Compound  Space group  Case  Theory  Remark  Result  lab value
0.5 ML O(3-fold hollow)/Mo(110)-(2×1)  -  O atom (in CO; bonded to C) of reacted tricarbonyl(2,3-dimethylbutadiene)ruthenium (split into C8H10O2Ru (on Mo and O) and CO (on Mo)), coverage 0.89 per nm²  r²SCAN+rVV10  other products may be lower  bond length O-C 1.17 Å; height above the adsorbate-free surface's top heavy atom 1.6 Å  -
Zr  P6₃/mmc  interstitial silver atom  r2SCAN  -  magnetic moment of Ag 0.0 μB; relaxation volume 20.4 Å³; shortest Ag-Zr distance 2.56 Å  -
baddeleyite-type HfO₂  -  interstitial nitrogen atom complexed with a tin dopant on a hafnium site, charge +2, C1 symmetry  PBEsol at r²SCAN's lattice  -  mean distance from N to 2 O neighbours (for the defect's N) 1.365 Å  -
Au_6 on clean Ti-terminated TiN(111)  -  lowest form found, unreacted with the surface  PBEsol  the same calculation in r2SCAN+rVV10 missed its lab check; a larger cell may hold a lower, longer shape; the slab's magnetism may be an artefact  energy per atom relative to the bulk metal -0.89 eV; binding energy per atom against free atoms (positive if bound) 4.63 eV; energy to split into adsorbed clusters of 4 and 2 atoms 0.19 eV; energy to split into adsorbed clusters of 3 and 3 atoms 0.17 eV  -
3C-SiC (F-43m) with Sb on 1.56% of the Si sites (7.6×10²⁰ cm⁻³)  -  periodic array of neutral dopants, at the undoped r2SCAN lattice, no spin-orbit coupling  LAK on r²SCAN geometries  not checked against measurements  Fermi level above the conduction band edge (undoped host with as many electrons in rigid bands) 0.410 eV; density of states at the Fermi level (undoped host with as many electrons in rigid bands) 3e+21 per eV per cm³  -
aqueous conversion of [Hf(CH4N2O)(OH)4(H2O)] (octahedral, singlet, ligand bound by 1 carbonyl O) to [Hf(CH4N2O)(OH)4(H2O)2] (pentagonal bipyramidal, singlet, ligand bound by 1 carbonyl O)  -  balanced by liquid water; ligand, in any protonation state: urea  PBE0-D3(BJ)/SMD//B3LYP-D4 with no outer waters  not checked against measurements  standard Gibbs energy change at 25 °C 42.0 kJ/mol  -
bare NiSi(010), in the setting Pnma, whose b is the shortest axis  -  O atom (bonded to H and C, and to Ni of the surface) of intact adsorbed acetic acid, coverage 0.89 per nm²  RPBE ΔSCF on r²SCAN+rVV10 geometries  its lab check passed, but had no case like this; the thin slab distorts; the surface is metastable, as it has a lower form; at best metastable, as a reacted form is lower  core-level O 1s binding energy (from the Fermi level, calibrated to one measured line) 532.68 eV  -
inverse spinel Zn₂SnO₄  P4₁22  bismuth dopant on a zinc site, on the 4c site with 4 O neighbours at a mean 1.99 Å  HSE06  -  zero phonon line (electron capture at charge +2) 2.58 eV; relaxation energy (electron capture at charge +2) 0.75 eV; mean phonon energy (electron capture at charge +2) 75 meV; lower bound on the Huang Rhys factor (electron capture at charge +2) 10.0; classical barrier to nonradiative capture (electron capture at charge +2) 1.11 eV; emission peak if radiative (electron capture at charge +2) 1.83 eV  -
diamond cubic Si  Fd3̄m  substitutional chlorine impurity, in its lowest form at each charge  HSE06  the spin is unsure; a charge isn't stable at this strain  transition level above the valence band top at -2% biaxial strain in the (001) plane in the most favourable orientation (+2/+1) -0.005 eV; transition level above the valence band top at +2% biaxial strain in the (001) plane in the most favourable orientation (+2/+1) -0.022 eV  -
IrSi  Pnma  -  r2SCAN  -  mean Bader charge of Ir -1.24 e; mean Bader charge of Si 1.24 e  -
an isolated pair of neutral Y and Cs atoms  -  lowest electronic state found, relative to the separate atoms  scalar-relativistic LDA  not checked against measurements  interaction energy (0.8 Å apart) 624.6 eV; interaction energy (0.9 Å apart) 403.5 eV; interaction energy (1 Å apart) 272.2 eV; interaction energy (1.1 Å apart) 187.7 eV; interaction energy (1.2 Å apart) 130.4 eV; interaction energy (1.3 Å apart) 92.22 eV  -
polar orthorhombic (Pca21) ZrO2 with Ge on 3.12% of the cation sites and Ti on 3.12% of the cation sites  -  stress-free, one quasi-random Zr30GeTiO64 cell  r²SCAN+rVV10  -  effective coordination number of Ge 5.2; mean bond length of Ge 1.906 Å; effective coordination number of Zr 6.6; mean bond length of Zr 2.139 Å; effective coordination number of Ti 5.6; mean bond length of Ti 1.990 Å  -
bare α-Al₂O₃ (0001) substrate  -  intact adsorbed SiH2I2, coverage 0.73 per nm²  r²SCAN on r²SCAN+rVV10 geometries  at best metastable, as a reacted form is lower  shift of the vacuum level by the adsorbate (relative to the adsorbate-free surface) 0.16 eV  -
the gas-phase reaction [Zr(OEt)4]2 → 2 Zr(OEt)4  -  -  r²SCAN-D4//PBE0-D3(BJ)  not checked against measurements  dissociation enthalpy at 298 K 150.4 kJ/mol  -
IrO2  P42/mnm  W migration by the vacancy mechanism, on Ir's site, paired with a vacancy of Ir, rich limits set by the pure elements or spontaneous vacancies, ignoring other compounds  RPBE on r²SCAN geometries  the same calculation in r2SCAN missed its lab check; a lower path may be missing; diffusion in real samples may be far faster  activation energy of diffusion with equilibrium vacancies (Ir-rich) 5.44 eV; activation energy of diffusion with equilibrium vacancies (O-rich) 3.62 eV  -
chlorine–ruthenium neutral-atom pair in isolation  -  lowest electronic state found, head-on collision, by centre-of-mass energy  scalar-relativistic Hartree-Fock  not checked against measurements  distance of closest approach (at 1 eV) 1.816 Å; distance of closest approach (at 3 eV) 1.721 Å; distance of closest approach (at 10 eV) 1.531 Å; distance of closest approach (at 30 eV) 1.295 Å; distance of closest approach (at 100 eV) 1.021 Å; distance of closest approach (at 300 eV) 0.797 Å  -
Ni₂Si(010)  Pnma  axes: 5.0 × 3.7 × 7.0 Å  rev-vdW-DF2  not checked against measurements  work function 5.14 eV  Ni2Si (Pnma): work function = 4.9 eV
methyl-terminated amorphous SiO₂ with residual OH (2.8 Si-CH₃ and 1.4 OH per nm²), a model of SiOCH  -  reaction O-H* + Ge2H6 → O-GeH2(GeH3)* + H2, 1.45 nm² cell  HSE06-D3(BJ)//r²SCAN+rVV10  r2SCAN+rVV10 missed its lab check on barriers; one patch of a glass that a learned potential made; the slab may have a lower form  activation barrier (from the adsorbed state) 2.06 eV; transition-state energy (relative to the separated reactants) 1.46 eV  -
gas-phase reaction Hf2Br8 → 2 HfBr4  -  -  ωB97M-V//PBE0-D3(BJ)  not checked against measurements  dissociation enthalpy at 298 K 28.3 kJ/mol  -
Pt  Fm3̄m  substitutional molybdenum impurity  PBEsol  this method missed its lab check  isotropic principal value of the elastic dipole (positive if it expands the crystal) -0.5 eV  -
CH₂CHCH₂O* → CHCHCH₂O* + H* on Co(0001)  -  -  harmonic transition-state theory on optB88-vdW//rev-vdW-DF2  the same calculation in rev-vdW-DF2 missed its lab check on barriers  log10 of the forward rate constant in s⁻¹ (200 °C) 7.8; log10 of the forward rate constant in s⁻¹ (300 °C) 8.8; log10 of the forward rate constant in s⁻¹ (400 °C) 9.4; log10 of the backward rate constant in s⁻¹ (300 °C, per site at unit coverages) 8.8  -
reaction AlH(CH₃)₂F* + TiF₃* → Al(CH₃)₂F* + TiHF₃* on the Al-terminated Al₃Ti(110) surface  -  -  r²SCAN+rVV10//rev-vdW-DF2  the same calculation in rev-vdW-DF2 missed its lab check; may include the slab's own magnetism  activation barrier from the separately adsorbed reactants 0.41 eV  -
reaction of adsorbed N,N'-dimethylacetamidinate with adsorbed CH₃OH to give adsorbed N,N'-dimethylacetamidine and adsorbed CH₃O on Rh(111)  -  HMe-amd: N,N'-dimethylacetamidine, Me-amd: N,N'-dimethylacetamidinate  r²SCAN+rVV10//rev-vdW-DF2  not checked against measurements; the slab's lower magnetic state isn't used  reaction energy (each species adsorbed separately) -0.22 eV  -
the reaction SiH3SiHSiH3* → SiH3SiH* + SiH3* on Si-terminated PtSi(011) (axes b < a < c)  -  -  harmonic transition-state theory on rev-vdW-DF2  this method missed its lab check on barriers; an earlier saddle may be higher  log10 of the forward rate constant in s⁻¹ (200 °C) 5.0; log10 of the forward rate constant in s⁻¹ (300 °C) 6.2; log10 of the forward rate constant in s⁻¹ (400 °C) 7.1; log10 of the backward rate constant in s⁻¹ (300 °C, per site at unit coverages) 2.4  -